DFT results

TiCl4 adsorbed on fluorinated bixbyite Y2O3(111), with 9.3 F per nm², coverage 0.52 per nm², intact by r²SCAN+rVV10 (remark: one of several forms of this termination) -> shortest bond from adsorbate Cl to surface Y 2.79 Å, shortest bond from adsorbate Ti to surface O 1.75 Å, largest-magnitude change in Ti-Cl bond length on adsorption (signed) 0.259 Å